Computed values

## KNbO6W [F-43m, #216]
r2SCAN+U results
energy of formation: -2.54 eV per atom

## BiNaO8W2 [P-1, #2]
DFT (r2SCAN) results
energy of formation: -2.15 eV per atom